Calculated properties

Formula; Space group; Theory; Result
Rb2CaI3Cl; Immm; EV93; electron band mass 0.39 m_0
Co-Rh-Ni-Cd compound Co2RhNi3Cd6; Immm, orthorhombic; DFT (LDA); "electronic density of states near the Fermi level (within about 0.4 eV) 1.172 states/eV per atom; largest single-site spin moment (m_max) 0.000 Bohr magnetons"